{"compound": "InGa2AlN2As2", "space_group": "Pm", "system": "2 GPa", "method": "DFT-LDA", "density of states within about 0.2 eV of the Fermi level [states/eV per atom]": 0.169}
{"compound": "Si3C2Ge", "space_group": "I-4m2", "system": "+3% biaxial strain in the (100) plane, other dimensions held", "method": "DFT (PBEsol)", "density of states within about 0.2 eV of the Fermi level [states/eV per atom]": 0.196, "Drude plasma energy (mean over directions) [eV]": 4.531, "resistivity times mean free path, ρλ (mean over directions) [10⁻¹⁶ Ω m²]": 20.20, "energy relative to the unstrained cell [meV/atom]": 25.94, "mean in-plane stress, positive in tension [GPa]": 9.665}
{"compound": "Ni2AgCuIn2", "space_group": "P3m1", "method": "AM05", "calculated band gap [eV]": 0.0}
{"compound": "VMoS4", "space_group": "Pm", "method": "r2SCAN+D3(BJ)", "lowest optical phonon at the zone centre (negative if imaginary) [cm⁻¹]": 170.6}
{"compound": "TiSnPtS6", "space_group": "R3", "system": "-1.2% biaxial strain in the (0001) plane", "method": "SevenNet-0+D3(BJ) (machine-learned potential)", "remark": "doubtful: it relaxed to a cell whose proportions differ from the given one's by over 8%", "volume [Å³/atom]": 19}
{"compound": "BaSrAg2SbAs", "space_group": "C2/m", "method": "PET-MAD-S 1.6+D3(BJ) (machine-learned potential)", "transverse speed of sound in a polycrystal [km/s]": 2.241, "elastic Debye temperature [K]": 245.0}
{"compound": "Ag2PbTe3", "space_group": "Imm2", "method": "DFT (r2SCAN)", "formation energy [eV/atom]": -0.1}
{"compound": "Mg2ScTaO6", "space_group": "R3", "method": "DFT (PBEsol)", "hole mass (harmonic mean over directions) [m_e]": 2.102, "shear modulus (Hill average) [GPa]": 88.41, "Young's modulus (Hill average) [GPa]": 225.6, "elastic constant C11 [GPa]": 299.8, "elastic constant C12 [GPa]": 124.8}
{"compound": "InSn3C3N", "space_group": "Pm", "method": "SevenNet-0 (machine-learned potential)", "shear modulus (Hill average) [GPa]": 63.21, "Young's modulus (Hill average) [GPa]": 165.5, "Poisson's ratio (Hill average)": 0.309, "Vickers hardness (empirical estimate) [GPa]": 9.544, "longitudinal speed of sound in a polycrystal [km/s]": 5.870, "transverse speed of sound in a polycrystal [km/s]": 3.086}
{"compound": "MgIrAgIn", "space_group": "F-43m", "method": "SCAN", "density of states within about 0.2 eV of the Fermi level [states/eV per atom]": 0.361, "mean Fermi velocity [10⁵ m/s]": 8.516}
{"compound": "Ca3CuSn2", "space_group": "P4/mmm", "method": "DFT (r2SCAN)", "density of states within about 0.2 eV of the Fermi level [states/eV per atom]": 0.444, "Drude plasma energy (mean over directions) [eV]": 5.281, "Drude plasma energy (in the basal plane) [eV]": 6.176, "Drude plasma energy (along c) [eV]": 2.720, "resistivity times mean free path, ρλ (mean over directions) [10⁻¹⁶ Ω m²]": 15.24, "resistivity times mean free path, ρλ (in the basal plane) [10⁻¹⁶ Ω m²]": 11.68}
{"compound": "V6IrAu", "space_group": "Pm-3", "method": "hybrid DFT (HSE06)", "remark": "without LO-TO splitting", "highest zone-center phonon [cm-1]": 294}
{"compound": "RhAsSe", "space_group": "P213", "method": "DFT (r2SCAN)", "lowest optical phonon at the zone centre (negative if imaginary) [cm⁻¹]": 128.6, "mean lattice thermal conductivity at 300 K [W/(m K)]": 25.98, "mean lattice thermal conductivity at 300 K with a single isotope of each element [W/(m K)]": 27.82}
{"compound": "ScNbCo4", "space_group": "F-43m", "system": "biaxially strained by -1% in the (110) plane", "method": "DFT (r2SCAN)", "volume [Å³/atom]": 12}
{"compound": "Cs4H4S2TeSe", "space_group": "Cm", "method": "DFT-LDA", "remark": "doubtful", "hole mass (harmonic mean over directions) [m_e]": 0.762}
{"compound": "La2SnSe", "space_group": "P4/mmm", "method": "DFT (PBEsol)", "volume [Å³/atom]": 31}
{"compound": "Al3PO7", "space_group": "R3m", "method": "DFT (r2SCAN)", "electron effective mass [m_e]": 0.43}
{"compound": "MoPd4", "space_group": "R-3m", "system": "biaxially strained by +0.75% in the (0001) plane", "method": "rSCAN", "calculated band gap [eV]": 0.0}
{"compound": "Nb2PtNi", "space_group": "Cmmm", "method": "DFT-LDA", "volume [Å³/atom]": 15}
{"compound": "CaAg2Ge2", "space_group": "I4/mmm", "system": "ε = +2% along [110], all other strain components zero", "method": "PET-MAD-S 1.6 (machine-learned potential)", "energy relative to the unstrained cell [meV/atom]": 2.364, "uniaxial stress, positive in tension [GPa]": 1.804}
{"compound": "Cs2CaMgF6", "space_group": "Fm-3m", "method": "HSE06+BSE", "binding energy of the lowest direct exciton [eV]": 1.230, "energy of the lowest bright exciton [eV]": 8.289, "refractive index at 589 nm with excitons": 1.600}
{"compound": "MgAg2SnS4", "space_group": "I-42m", "method": "hybrid DFT (HSE06)", "calculated smallest direct gap [eV]": 1.641, "hole mass (harmonic mean over directions) [m_e]": 0.506}
{"compound": "Li2TlAsS4", "space_group": "I-42m", "method": "DD-r2SCANH", "calculated band gap [eV]": 2.6}
{"compound": "W2RhAl", "space_group": "I4/mmm", "system": "on the lattice of W2RhCo", "method": "vdW-DF-cx", "density of states within about 0.2 eV of the Fermi level [states/eV per atom]": 0.691, "mean Fermi velocity [10⁵ m/s]": 4.207}